When a surface Ti atom (bonded to 6 O; 1.4 Å below the adsorbate-free surface's top heavy atom) beside intact adsorbed HfI4 on hydroxylated anatase TiO2(001), with 4.7 terminal OH per nm² (coverage 0.78 per nm²) is calculated with r2SCAN ΔSCF on r2SCAN+rVV10 geometries (remark: its lab check passed, but had no case like this; the real surface's full reconstruction is left out; less sure, as electrons probably drifted into a level that the hole pulls down; less sure for a transition metal in a compound), the Ti 2p3/2 binding energy shift relative to the substrate peak is -0.56 eV and the final-state term of ΔE<sub>B</sub>(Ti 2p3/2) relative to the substrate peak is 0.20 eV.